[r²SCAN+rVV10] AsRbS₂Y₂ (space group P3̄m1): magnetic moment = 0.00 Bohr magnetons per atom
[r²SCAN+rVV10] Br₆RuTc (space group P3̄1m): magnetic moment = 0.00 Bohr magnetons per atom